An ordered monolayer of the thiol C12H10S (R-SH → RS* + ½ H2, R = biphenyl-4-yl) on bare Al(111) substrate (4.15 molecules per nm², 2 per cell) was studied in optB88-vdW on rev-vdW-DF2 geometries (remark: this kind of calculation missed its lab check; such changes were mostly too negative; noisy by about 0.05 eV; a thicker slab binds a little more weakly), where its work function change upon coating equals -0.64 eV.